Calculated properties

Q: What does transition-state theory with Eckart tunneling on ωB97M-V//ωB97X-D3(BJ) give for CoCl2 + SiH3 → CoCl + SiH3Cl (abstraction, gas phase) (remark: not checked against measurements; in ωB97M-V at 300 °C it's limited by collisions, so only an upper bound; part of the path wasn't followed, so the barrier may be higher; overstated, as the saddle lies below the reactants)?
A: The log10 of the bimolecular rate constant in cm³/(molecule·s) at 100 °C (high-pressure limit) is -9.4, the log10 of the bimolecular rate constant in cm³/(molecule·s) at 200 °C (high-pressure limit) is -9.3, the log10 of the bimolecular rate constant in cm³/(molecule·s) at 300 °C (high-pressure limit) is -9.3 and the log10 of the bimolecular rate constant in cm³/(molecule·s) at 400 °C (high-pressure limit) is -9.2.

Task: estimate the transition-state theory with Eckart tunneling on PW6B95-D3(BJ)//ωB97X-D3(BJ) result for gas-phase protolytic ligand exchange between Zn(C2H5)2 and CH3CH(CH3)OH forming Zn(CH3CH(CH3)O)(C2H5) and C2H6 (remark: the same calculation in ωB97M-V missed its lab check on rates).
Answer: log10 of the bimolecular rate constant in cm³/(molecule·s) at 100 °C (high-pressure limit) -23.6, log10 of the bimolecular rate constant in cm³/(molecule·s) at 200 °C (high-pressure limit) -22.1, log10 of the bimolecular rate constant in cm³/(molecule·s) at 300 °C (high-pressure limit) -21.0 and log10 of the bimolecular rate constant in cm³/(molecule·s) at 400 °C (high-pressure limit) -20.3

Task: estimate the transition-state theory with Eckart tunneling on PBE0-D3(BJ)//ωB97X-D3(BJ) result for MoF5 + CH3 → MoF4 + CH3F (abstraction, gas phase) (remark: not checked against measurements).
Answer: log10 of the bimolecular rate constant in cm³/(molecule·s) at 100 °C (high-pressure limit) -15.4, log10 of the bimolecular rate constant in cm³/(molecule·s) at 200 °C (high-pressure limit) -14.8, log10 of the bimolecular rate constant in cm³/(molecule·s) at 300 °C (high-pressure limit) -14.4 and log10 of the bimolecular rate constant in cm³/(molecule·s) at 400 °C (high-pressure limit) -14.0

Q: What does transition-state theory with Eckart tunneling on PBE0-D3(BJ)//ωB97X-D3(BJ) give for the vapor-phase conversion of TiI4 to Ti(N(CH3)2)I3 by ligand exchange with SiH3N(CH3)2 (byproduct SiH3I) (remark: not checked against measurements)?
A: The log10 of the bimolecular rate constant in cm³/(molecule·s) at 100 °C (high-pressure limit) is -22.6, the log10 of the bimolecular rate constant in cm³/(molecule·s) at 200 °C (high-pressure limit) is -21.1, the log10 of the bimolecular rate constant in cm³/(molecule·s) at 300 °C (high-pressure limit) is -20.1 and the log10 of the bimolecular rate constant in cm³/(molecule·s) at 400 °C (high-pressure limit) is -19.3.

Task: estimate the transition-state theory with Eckart tunneling on PW6B95-D3(BJ)//ωB97X-D3(BJ) result for the vapor-phase ligand metathesis of SiHCl3 with AlH3 giving SiH2Cl2 and AlH2Cl (remark: not checked against measurements; overstated, as the saddle lies below the reactants).
Answer: log10 of the bimolecular rate constant in cm³/(molecule·s) at 100 °C (high-pressure limit) -13.3, log10 of the bimolecular rate constant in cm³/(molecule·s) at 200 °C (high-pressure limit) -13.4, log10 of the bimolecular rate constant in cm³/(molecule·s) at 300 °C (high-pressure limit) -13.4 and log10 of the bimolecular rate constant in cm³/(molecule·s) at 400 °C (high-pressure limit) -13.3

Q: What does transition-state theory with Eckart tunneling on r2SCAN-D4//ωB97X-D3(BJ) give for the vapor-phase ligand metathesis of B(CH3)3 with SiH2Cl2 giving BCl(CH3)2 and SiH2ClCH3 (remark: not checked against measurements)?
A: The log10 of the bimolecular rate constant in cm³/(molecule·s) at 100 °C (high-pressure limit) is -38.6, the log10 of the bimolecular rate constant in cm³/(molecule·s) at 200 °C (high-pressure limit) is -33.6, the log10 of the bimolecular rate constant in cm³/(molecule·s) at 300 °C (high-pressure limit) is -30.4 and the log10 of the bimolecular rate constant in cm³/(molecule·s) at 400 °C (high-pressure limit) is -28.0.

Q: What does transition-state theory with Eckart tunneling on PW6B95-D3(BJ)//ωB97X-D3(BJ) give for the gas-phase reaction NH3 + Si(CH3)(OSiH3)3 → CH4 + Si(NH2)(OSiH3)3 (second reactant: a molecular model of a methyl; surface modeled: a low-k organosilicate) (remark: not checked against measurements)?
A: The log10 of the bimolecular rate constant in cm³/(molecule·s) at 100 °C (high-pressure limit) is -42.2, the log10 of the bimolecular rate constant in cm³/(molecule·s) at 200 °C (high-pressure limit) is -36.2, the log10 of the bimolecular rate constant in cm³/(molecule·s) at 300 °C (high-pressure limit) is -32.2 and the log10 of the bimolecular rate constant in cm³/(molecule·s) at 400 °C (high-pressure limit) is -29.3.

Q: What does transition-state theory with Eckart tunneling on ωB97M-V//ωB97X-D3(BJ) give for the gas-phase oxidative addition RuCl2(CO)2 + HCl → RuHCl3(CO)2 (remark: this method missed its lab check on rates; may be far slower at low pressure)?
A: The log10 of the bimolecular rate constant in cm³/(molecule·s) at 100 °C (high-pressure limit) is -23.1, the log10 of the bimolecular rate constant in cm³/(molecule·s) at 200 °C (high-pressure limit) is -21.0, the log10 of the bimolecular rate constant in cm³/(molecule·s) at 300 °C (high-pressure limit) is -19.5 and the log10 of the bimolecular rate constant in cm³/(molecule·s) at 400 °C (high-pressure limit) is -18.5.

Q: What does transition-state theory with Eckart tunneling on r2SCAN-D4//ωB97X-D3(BJ) give for the gas-phase oxidative addition of H2O to Ir(acac) giving IrH(acac)(OH) (acac: acetylacetonate) (remark: the same calculation in ωB97M-V missed its lab check on rates; in ωB97M-V at 300 °C it's limited by collisions, so only an upper bound; overstated, as the saddle lies below the reactants; may be far slower at low pressure)?
A: The log10 of the bimolecular rate constant in cm³/(molecule·s) at 100 °C (high-pressure limit) is -9.3, the log10 of the bimolecular rate constant in cm³/(molecule·s) at 200 °C (high-pressure limit) is -9.2, the log10 of the bimolecular rate constant in cm³/(molecule·s) at 300 °C (high-pressure limit) is -9.2 and the log10 of the bimolecular rate constant in cm³/(molecule·s) at 400 °C (high-pressure limit) is -9.1.

Task: estimate the transition-state theory with Eckart tunneling on PBE0-D3(BJ)//ωB97X-D3(BJ) result for the silylation channel of the gas-phase Zn(C2H5)2 + Si2H6 reaction leading to Zn(C2H5)(SiH3) + SiH3CH2CH3 (remark: not checked against measurements).
Answer: log10 of the bimolecular rate constant in cm³/(molecule·s) at 100 °C (high-pressure limit) -32.5, log10 of the bimolecular rate constant in cm³/(molecule·s) at 200 °C (high-pressure limit) -28.8, log10 of the bimolecular rate constant in cm³/(molecule·s) at 300 °C (high-pressure limit) -26.4 and log10 of the bimolecular rate constant in cm³/(molecule·s) at 400 °C (high-pressure limit) -24.6

Q: What does transition-state theory with Eckart tunneling on ωB97M-V//ωB97X-D3(BJ) give for the gas-phase protolysis Rh(cod)Cp + N2H4 → Rh(NH2NH)(cod) + CpH (cod: 1,5-cyclooctadiene) (remark: this method missed its lab check on rates)?
A: The log10 of the bimolecular rate constant in cm³/(molecule·s) at 100 °C (high-pressure limit) is -34.3, the log10 of the bimolecular rate constant in cm³/(molecule·s) at 200 °C (high-pressure limit) is -30.2, the log10 of the bimolecular rate constant in cm³/(molecule·s) at 300 °C (high-pressure limit) is -27.5 and the log10 of the bimolecular rate constant in cm³/(molecule·s) at 400 °C (high-pressure limit) is -25.6.

Q: What does transition-state theory with Eckart tunneling on r2SCAN-D4//ωB97X-D3(BJ) give for the vapor-phase ligand metathesis of PtCl2(CO)2 with Al(CH3)3 giving Pt(CH3)Cl(CO)2 and Al(CH3)2Cl (remark: not checked against measurements; overstated, as the saddle lies below the reactants)?
A: The log10 of the bimolecular rate constant in cm³/(molecule·s) at 100 °C (high-pressure limit) is -14.9, the log10 of the bimolecular rate constant in cm³/(molecule·s) at 200 °C (high-pressure limit) is -15.0, the log10 of the bimolecular rate constant in cm³/(molecule·s) at 300 °C (high-pressure limit) is -15.0 and the log10 of the bimolecular rate constant in cm³/(molecule·s) at 400 °C (high-pressure limit) is -14.9.